Computed values

Within r2SCAN+rVV10, the reaction O-H* + AlMe3 → O-AlMe2* + CH4 (first ligand exchange) on hydroxylated rutile SnO2(110), with 4.7 terminal OH and 4.7 bridging OH per nm² (1.29 nm² cell) (remark: other bonds change too; sensitive to the slab's thickness) is found to have an Al-O bond length of the newly formed bond in the product of 1.84 Å.
The reaction AlMe3 → AlMe2* + Me* (dissociative adsorption) on clean ZnO(10-10) surface (wurtzite, B4) (in-plane supercell area 1.34 nm²) was studied in r2SCAN+rVV10, where its Al-O bond length of the newly formed bond in the product equals 1.94 Å and its C-Zn bond length of the newly formed bond in the product equals 1.94 Å.